Calculations on Ru5Pt (P-62m) with DFT (r2SCAN) yield a states at the Fermi level of 0.73 per eV per atom.
Calculations on the Hf-Cu-Zn compound HfCu6Zn5 (Cmmm, No. 65) with DFT (r2SCAN) yield a states at the Fermi level of 0.25 per eV per atom.
Calculations on the barium calcium niobium oxide Ba4CaNb3O12 (Im-3m, No. 229) with DFT (r2SCAN) yield a states at the Fermi level of 0.24 per eV per atom.
Calculations on the gold bismuth arsenide AuBiAs2 (C2/m, No. 12) with DFT (r2SCAN) yield a states at the Fermi level of 0.30 per eV per atom.
Calculations on the Mg-Au-Bi compound Mg4Au3Bi (R-3m, No. 166) with DFT (r2SCAN) yield a states at the Fermi level of 0.26 per eV per atom.
With DFT (r2SCAN), we obtain for Ag2Nb3TeSe6 (Amm2) a states at the Fermi level of 0.36 per eV per atom.
With DFT (r2SCAN), we obtain for the Zn-Al compound ZnAl3 (Cmmm, No. 65) a states at the Fermi level of 0.32 per eV per atom.
With DFT (r2SCAN), we obtain for the Cu-Ag compound Cu3Ag (Pmmm, No. 47) a states at the Fermi level of 0.28 per eV per atom.